r2SCAN+rVV10 gives a dangling bond of O3≡Si• type near the SiO₂/Si₀.₅Ge₀.₅(001) interface (Si₀.₅Ge₀.₅ strained to Si) (3.6 Å into the amorphous SiO2 from interface 2, total charge 0, reaction: Si• + NH3 → Si-NH2 + H) (remark: one path at one site in one model; the bonds that change differ from those named; an end point may not be fully relaxed; the products have a lower arrangement; not checked against measurements) a final-state energy, EFS, with the bare neutral dangling bond and NH₃ in the gas phase as the energy zero of -0.42 eV. binary-encounter-Bethe (BEB) theory on Hartree-Fock orbitals with an ωB97M-V threshold predicts that gaseous BBr3 (name: boron tribromide) (remark: this method missed its lab check) has a total electron-impact ionization cross section at the peak of 12.9 Å². optB88-vdW//rev-vdW-DF2 predicts that adsorbed 1,3-cyclohexadiene on Mo(110) at a (CH₃)₃CN precoverage of 2.9 nm⁻² (1.75 nm² cell, chd: 1,3-cyclohexadiene) (remark: the same calculation in rev-vdW-DF2 missed its lab check on clean surfaces) has an adsorption energy (negative values indicate binding) of -1.21 eV. RPBE gives Sc at the coincidence-site interface formed by joining Cu(111) to Ru(0001) (one solute per 0.72 nm² of interface, lattice-matched at 13:12 surface cells with a 16.1° twist, mismatch strain of -2.7% and -2.7% taken up by Ru) (remark: the same calculation in r2SCAN missed its lab check; an idealized interface, with no sites tried inside the Ru; the conductor would break within itself first) a Rice-Wang embrittlement energy per solute atom, signed negative for embrittlers and positive for cohesion enhancers, solute ending up on the Ru fracture surface of -0.15 eV. LAK on r2SCAN geometries predicts that InP:Sb (F-43m, N_Sb = 3.1×10²⁰ cm⁻³, 1.56% of P sites) (neutral dopants in a periodic supercell, lattice constants fixed at the undoped r2SCAN+rVV10 values, without SOC) (remark: not checked against measurements) has an rms electron–impurity matrix element times supercell volume at momentum transfer 0.93 Å⁻¹, 0.88 eV from the band edge of 43 eV Å³. RPBE//rev-vdW-DF2 predicts that the reaction Zn(C2H5)2* → Zn(C2H5)* + C2H5* on Ir(111) precovered with 1.9 hfac per nm² (1.61 nm² cell, hfac: hexafluoroacetylacetonate) (remark: further bonds break past the saddle; the reactant is unbound in this method, so this means little) has an Ea from the adsorbed reactant of 0.00 eV. HSE06 predicts that wurtzite GaN with 16.7% Fe on the cation sublattice (0 GPa, Ga₄₀Fe₈N₄₈ quasirandom supercell, single configuration, one polar domain) (remark: not checked against measurements; an electronic state is unsure) has an elastic stiffness coefficient c11 (Voigt notation) of 346 GPa, an elastic stiffness coefficient c12 (Voigt notation) of 137 GPa, an elastic stiffness coefficient c13 (Voigt notation) of 107 GPa, an elastic stiffness coefficient c33 (Voigt notation) of 372 GPa and an elastic stiffness coefficient c44 (Voigt notation) of 92 GPa. PBEsol on r2SCAN geometries predicts that Si-site Ga in orthorhombic rhodium silicide (RhSi) [Pnma] (Δμi ≤ 0 and vacancy E_f ≥ 0 as the only bounds on the rich limits, no limits from other compounds) (remark: not checked against measurements) has a solution energy of Ga under Rh-rich conditions, relative to bulk Ga of -1.04 eV and a solution energy of Ga under Si-rich conditions, relative to bulk Ga of 0.73 eV. HISS gives interstitial H near the interface of amorphous SiO2 on monolayer MoS2 (0.4 Å into the monolayer MoS2 from interface 1, bonded to 1 O at charge +1, bonded to 1 H at charge -1, Fermi level at the VBM of monolayer MoS2, against H2 molecules) (remark: one site in one model; not checked against measurements) a formation energy (q = 0) of 1.51 eV. HSE06 gives Zr-site Mn in m-zirconium dioxide (charge -1, spin 2, about C1 symmetry, nucleus: O with 2 Zr at 2.00 to 2.08 Å and 1 Mn at 2.18 Å, 2.18 Å from the atom with the most spin) an integrated p spin density inside the atomic PAW sphere of 0.037 electrons. RPBE//rev-vdW-DF2 gives Ti(CH₃)₂* + H* → Ti(CH₃)* + CH₄* on Si/Ti-terminated C54-type TiSi₂(131) (a < b < c setting) (remark: this method puts whole depositions too far uphill) an energy of reaction with all species adsorbed separately of 0.38 eV. r2SCAN+rVV10 gives a single Hf adatom on bare β-Si3N4(0001) (remark: a lower site may have been missed; the adatom is metastable, as it's lower once it enters or rearranges the surface; the surface is metastable, as it has a lower form) a distance to the closest N atom at the energetically most favorable site of 2.01 Å, a height above the topmost atom of the clean surface at the most stable adsorption site of 0.54 Å, a net Bader charge at the lowest-energy adsorption site of 2.09 e and an absolute Hirshfeld spin moment of the adatom at its most stable site of 0.00 μB. rev-vdW-DF2//r2SCAN+rVV10 predicts that the reaction O-SiMe2(OMe)* + O3 → O-SiMe(OMe)(OOOMe)* (oxidant's insertion; following O-H* + SiMe2(OMe)2 → O-SiMe2(OMe)* + MeOH; the grafted Si is bonded to one O of the surface) on α-cristobalite SiO₂(101) with 4.9 single Si-OH groups per nm² (1.63 nm² surface cell) (remark: not checked against measurements) has a precursor-state adsorption energy before reaction (negative = bound) of -0.27 eV and an overall reaction energy, from the separated reactants to the product of -2.73 eV. HSE06+D3(BJ) gives V_O+H near the a-Al₂O₃/SnO(001) interface (z = 1.1 Å into amorphous Al₂O₃, with z = 0 at interface 1) (remark: one site in one model; one charge is only metastable; a nearby site is lower; a lower state of another sort isn't counted; this method missed its lab check) a thermodynamic charge-state transition energy (+1/0) from the valence band top of SnO of 1.35 eV and a thermodynamic charge-state transition energy (+1/-1) from the valence band top of SnO of 0.92 eV. rev-vdW-DF2 gives decomposition of RuF₅* to RuF₄* + F* on Ru/Si-terminated RuSi(110) in the CsCl structure type, preloaded with 10.3 F/nm² (surface cell area 0.97 nm²) (remark: this method missed its lab check on clean surfaces' barriers; the surface itself rearranges; the layer rearranges into a lower form than its reference; an adsorbed state may be short-lived; the layer has a lower arrangement that the search missed; counts from the reactant's rearranged layer; the top may be too high, as its layer is in a higher form than the reactant's; the search may have missed a lower arrangement of the layer; may include a further rebuilding of the surface; the layer is metastable; no saddle was found on the path) an energy barrier of the proposed pathway from the adsorbed reactant of 0.36 eV. r2SCAN predicts that an O atom (bonded to 1 In, 1 Ga and 1 Zn; 3.29 Å from the defect) at an O vacancy holding one H (charge -1; as H on metal; the missing O was bonded to 3 In; nearest metals In at 1.7 Å, In at 1.8 Å, In at 2.2 Å, Zn at 3.1 Å and In at 3.2 Å) in amorphous InGaZnO4 (remark: not checked against measurements; a learned potential made the glass; it may ionize in a larger cell; metals trap two of the electrons, and in HSE06 such forms are almost never as stable as charge +1; without the cell's charged background, about 0.2 eV higher per unit of positive charge; with the core hole its sign may differ) has an initial-state O 1s core-level binding energy shift relative to the O average in the defect-free film of -0.39 eV and a change in the atom's initial-state O 1s binding energy on introducing the defect of -0.38 eV. CCSD(T)//ωB97X-D3(BJ) gives the gas-phase oxidative addition of H₂S to RhCl(CO) to form RhH(SH)Cl(CO) (remark: the same calculation in ωB97M-V missed its lab check on activation energies; its basis overbinds saddles with such heavy atoms, so the barrier is probably too low) a ΔH‡(298 K) relative to separated reactants on the singlet surface of -93.0 kJ mol⁻¹. ωB97M-V/SMD//B3LYP-D4 with 12 explicit outer waters predicts that the aqueous equilibrium [Sn(C3H2O4)(OH)2(H2O)2] ⇌ [Sn(C3H2O4)(OH)3(H2O)]⁻ + H⁺ (ligand, in any protonation state: malonate) (remark: this method missed its lab check; the method's mean absolute error on like measurements is 1.6 log units) has a pKa (25 °C) of 3.9 and a ΔrG° at 25 °C of 22.4 kJ mol⁻¹. binary-encounter-Bethe (BEB) theory on G0W0 levels//ωB97X-D3(BJ) gives gaseous WCl5(NiPr2) (name: pentachloro(diisopropylamido)tungsten) (remark: not checked against measurements) a σ_ion (total, electron impact, 10 eV) of 0.0264 Å², a σ_ion (total, electron impact, 12 eV) of 1.31 Å², a σ_ion (total, electron impact, 15 eV) of 6.10 Å², a σ_ion (total, electron impact, 20 eV) of 16.1 Å², a σ_ion (total, electron impact, 30 eV) of 29.8 Å² and a σ_ion (total, electron impact, 50 eV) of 40.4 Å². PBEsol at r2SCAN's lattice predicts that Sc-site Al neighboring a vacant Sc site in cubic scandia [Ia-3] (charge state 0, C1 symmetry) has a mean separation of the defect's aluminum atom from 2 neighbouring oxygen atoms of 1.830 Å and a length of the defect's O-O bond of 1.336 Å. r2SCAN predicts that a C interstitial defect in trigonal ditantalum nitride (Ta₂N) [P-31m] (most stable site, C replaces N and kicks it off its lattice site, C bonded to 6 Ta, displaced N off-lattice) has a q_Bader(C) of -1.98 e and a carbon atomic volume V from Bader partitioning of 10.6 Å³. transition-state theory with Eckart tunneling on ωB97M-V//ωB97X-D3(BJ) gives the ligand-exchange reaction SiHCl₃ + Si(CH₃)₃[N(CH₃)₂] → SiCl₃N(CH₃)₂ + SiH(CH₃)₃ in the gas phase (remark: not checked against measurements) a log10 k at 100 °C (high-pressure limit, k in cm³ molecule⁻¹ s⁻¹) of -31.2, a log10 k at 200 °C (high-pressure limit, k in cm³ molecule⁻¹ s⁻¹) of -28.1, a log10 k at 300 °C (high-pressure limit, k in cm³ molecule⁻¹ s⁻¹) of -26.1 and a log10 k at 400 °C (high-pressure limit, k in cm³ molecule⁻¹ s⁻¹) of -24.6. CCSD(T)//ωB97X-D3(BJ) predicts that gaseous OsOCl4 (name: tetrachlorooxoosmium) (remark: not checked against measurements) has an IE_v of 10.30 eV, an AIE of 10.25 eV, a vertical electron affinity EA_v of 3.17 eV, an electron affinity (adiabatic) of 3.82 eV and a vertical photodetachment energy of the anion of 4.09 eV. r2SCAN gives an O atom (bonded to 3 In; 3.91 Å from the defect) at an O vacancy holding one H (charge -1; as H on metal; the missing O was bonded to 2 In and 2 Zn; nearest metals Zn at 1.7 Å, In at 2.2 Å, Zn at 2.3 Å, In at 2.6 Å and Zn at 3.7 Å) in amorphous In-Ga-Zn-O (In:Ga:Zn = 3:1:1) (remark: not checked against measurements; a learned potential made the glass; it may ionize in a larger cell; metals trap two of the electrons, and in HSE06 such forms are almost never as stable as charge +1; without the cell's charged background, about 0.2 eV higher per unit of positive charge; with the core hole its sign may differ) an initial-state O 1s core-level binding energy shift relative to the O average in the defect-free film of -0.33 eV and a change in the atom's initial-state O 1s binding energy on introducing the defect of -0.31 eV.